A substitutional P impurity at the Si site (P_Si) (site 2 of 5) in Ti2Si5C7 in R3m, no. 160 (20% P) was studied in PBEsol+SOC (remark: doubtful: the moment doesn't fit the electron count, so bands are partly filled on this k-mesh), where its total spin moment ms of the cell equals 0.708 μ_B, its largest local spin magnetic moment μ_spin equals 0.372 μ_B and its maximum absolute local orbital moment equals 0.006 μ_B.
Within r2SCAN+D3(BJ), a neutral Hf monovacancy (V_Hf) (site 2 of 2) in Hf3PtSe8 in P-3m1, no. 164 (36-atom cell) is found to have a mean outward relaxation of the nearest neighbours around the defect of -0.095 Å and a maximum displacement of a host atom from its unrelaxed position of 0.107 Å.
Within HSEsol, the (010) facet of MgCd2Se3 in Imm2, no. 44 (19.2 Å film) is found to have a calculated energy gap of 2.27 eV.
Within MACE-MPA-0 (machine-learned potential), Al3PAs2 in I-4m2 is found to have a cell volume per atom of 22.4 Å³ per atom.
The (010) surface of KHO in P21/c (7.9 Å film) was studied in GW (G₀W₀@r2SCAN) (remark: doubtful), where its calculated energy gap equals 5.78 eV.
The (010) facet of Y2PdAuAl4 in Amm2, no. 38 (6.5 Å film) was studied in WC, where its average DOS within approximately ±0.2 eV of the Fermi level equals 0.760 states/eV per atom.
A substitutional F impurity at the O site (F_O) (site 1 of 2) in Rb4RhO5 in I4, no. 79 (1 in 15) was studied in r²SCAN (remark: doubtful: the moment doesn't fit the electron count, so bands are partly filled on this k-mesh), where its total spin moment ms of the cell equals 8.276 μ_B and its largest local spin magnetic moment μ_spin equals 1.251 μ_B.
Within r2SCAN+D3(BJ)-ATM, Ru substituting for Ta in β-Li3TaO4 in C2/c (1 in 4) is found to have a substitutional energy of 7.33 eV.
Sc2NiAg in P4/mmm, no. 123 was studied in r2SCAN+rVV10, where its formation energy equals -0.38 eV per atom.
Within GGA-PBEsol, the (100) facet of Li2BaAs2 in I4/mmm, no. 139 (11.2 Å film) is found to have an E_vac − E_CBM of 2.46 eV.
A neutral Co self-interstitial (Co_i) in Co2Al2Ge in P-3m1, no. 164 (30-atom cell) was studied in HSE12s, where its average DOS within approximately ±0.4 eV of the Fermi level equals 0.289 states/eV per atom.
Within r2SCAN+rVV10, Y3NiAl3Ge2 in P-62m, no. 189 is found to have a formation energy of -0.84 eV per atom.